DFT results

Crystal & Space group & Case & Functional & Remark & Result \\
\hline
La2AsTe & P4/mmm, No. 123 & - & r2SCAN+D3(BJ) & - & average DOS within approximately ±0.2 eV of the Fermi level 0.391 states/eV per atom; ⟨vF⟩ 6.827 10⁵ m/s \\
AuAg3In2 & Amm2, No. 38 & - & r2SCAN+SOC & - & average DOS within approximately ±0.2 eV of the Fermi level 0.282 states/eV per atom \\
VTl2F4 & I4/mmm & +2.4% biaxial strain in the (001) plane, other dimensions held & LDA & - & average DOS within approximately ±0.2 eV of the Fermi level 0.435 states/eV per atom; spin polarization ratio near the Fermi energy 85.13 %; maximum site-projected spin moment 2.861 Bohr magnetons \\
Ti4Pd & I4/mmm & - & rMS-RPBEl & - & average DOS within approximately ±0.2 eV of the Fermi level 1.335 states/eV per atom \\
Y3CuAl3Sn2 & P-62m, No. 189 & - & HSE06 & - & average DOS within approximately ±0.2 eV of the Fermi level 0.368 states/eV per atom \\
LaYGaSi & Amm2, No. 38 & - & PBEsol & - & average DOS within approximately ±0.2 eV of the Fermi level 0.800 states/eV per atom; ⟨vF⟩ 2.606 10⁵ m/s; GH 45.00 GPa; VRH-averaged elastic modulus E 111.5 GPa; polarization-averaged intraband plasma energy 3.026 eV; orientation-averaged ρλ product 17.39 10⁻¹⁶ Ω m² \\
1T-TiSe2 & - & +4.5% shear strain between [1-100] and [0001] & HSE06+D3(BJ) & - & average DOS within approximately ±0.2 eV of the Fermi level 0.101 states/eV per atom \\
Cu3Au-type Pt3Sn & - & - & r2SCAN+SOC & - & average DOS within approximately ±0.2 eV of the Fermi level 0.334 states/eV per atom; ⟨vF⟩ 2.593 10⁵ m/s \\
Fe5Al2 & R-3m, No. 166 & - & HSE06 & - & average DOS within approximately ±0.2 eV of the Fermi level 0.248 states/eV per atom; spin polarization ratio near the Fermi energy -5.70 %; maximum site-projected spin moment 3.109 Bohr magnetons \\
Al4N2PSb & Pm & +1% uniaxial strain along [001] & PBEsol & - & average DOS within approximately ±0.2 eV of the Fermi level 0.123 states/eV per atom; E(ε) − E(0) 0.611 meV atom⁻¹; uniaxial stress σ (positive in tension) 1.157 GPa \\
Ba3La & Pm-3m, No. 221 & - & r2SCAN & doubtful & average DOS within approximately ±0.2 eV of the Fermi level 1.917 states/eV per atom \\
Ti3ReCo2 & P4/mmm, No. 123 & - & OFR2 & - & average DOS within approximately ±0.2 eV of the Fermi level 0.705 states/eV per atom \\
Ga3Al2N3P2 & R3m, No. 160 & - & LDA & - & average DOS within approximately ±0.2 eV of the Fermi level 0.072 states/eV per atom \\
PbHg2SeTe2 & P3m1, No. 156 & - & HSE06 & - & average DOS within approximately ±0.2 eV of the Fermi level 0.205 states/eV per atom \\
Hf4GaSi & I422, No. 97 & - & WC & - & average DOS within approximately ±0.2 eV of the Fermi level 0.727 states/eV per atom \\
Fe3NiB2 & Fmm2, No. 42 & - & HSE06 & - & average DOS within approximately ±0.2 eV of the Fermi level 0.299 states/eV per atom; spin polarization ratio near the Fermi energy -16.34 %; maximum site-projected spin moment 3.067 Bohr magnetons \\
CaPtSn & P4/nmm, No. 129 & - & PBEsol+SOC & - & average DOS within approximately ±0.2 eV of the Fermi level 0.591 states/eV per atom \\
BaFe2C2 & I4/mmm, No. 139 & +3% biaxial strain in the (001) plane & revTPSS & - & average DOS within approximately ±0.2 eV of the Fermi level 0.503 states/eV per atom \\
In2Ga3Sb5 & R3m, No. 160 & - & PBEsol & - & average DOS within approximately ±0.2 eV of the Fermi level 0.040 states/eV per atom; GH 24.75 GPa; VRH-averaged elastic modulus E 63.18 GPa; elastic constant C11 82.59 GPa; elastic constant C12 30.93 GPa; elastic constant C13 26.05 GPa \\
ScSnN & P-6m2, No. 187 & - & r2SCAN & - & average DOS within approximately ±0.2 eV of the Fermi level 0.259 states/eV per atom \\
La2YSn & P4/mmm, No. 123 & - & r2SCAN+SOC & - & average DOS within approximately ±0.2 eV of the Fermi level 1.177 states/eV per atom; ⟨vF⟩ 3.199 10⁵ m/s \\
YB2C2 & I4/mcm & on the lattice of CaB2C2 & LDA & - & average DOS within approximately ±0.2 eV of the Fermi level 0.170 states/eV per atom \\
BaNiGe & P4/nmm, No. 129 & on the lattice of CaNiGe & HSE06 & - & average DOS within approximately ±0.2 eV of the Fermi level 0.713 states/eV per atom \\
ZrNbCr4 & F-43m, No. 216 & - & LDA & - & average DOS within approximately ±0.2 eV of the Fermi level 0.675 states/eV per atom \\